[DFT (PBEsol)] Ba3C [Cmme, orthorhombic]: density of states within about 0.2 eV of the Fermi energy = 1.245 states/eV per atom